Crystal; Case; Theory; Remark; ⁶⁷Zn C_Q [MHz]
amorphous In-Zn mixed oxide with a molar In-to-Zn ratio of 5:1; Zn atom (bonded to 4 O at 1.85 to 2.07 Å), pristine, quenched model 4; LAK on r2SCAN geometries; "such values missed their lab check; a learned potential made the glass"; -26.0